Simulation summary

DFT-HSE06 run on magnesium metastannate (space group P2₁/m), uniaxial strain ∥ [010]: -1.6% finished: mean atomic volume = 13 A^3/atom
HSE06+BSE run on BiF₆KRb₂ (space group R3) finished: lowest direct exciton binding energy = 2.046 eV, spectral position of the lowest-energy bright exciton = 4.196 eV, n(589 nm) with excitonic effects = 1.613
HSEsol run on Hf₂Ir₆Pt₃Zr (space group C2/m), +0.75% (001) biaxial strain finished: N(E) within ~0.4 eV of E_F = 0.320 states/eV per atom, total energy per atom referenced to zero strain = 3.618 meV/atom, direction-averaged in-plane stress σ_ip (positive for tension) = 4.964 GPa
CHGNet 0.3.0 (machine-learned potential) run on SrGeAs2O8 (space group C2/m) (remark: without LO-TO splitting) finished: highest-frequency Γ mode without LO–TO splitting = 866 cm^-1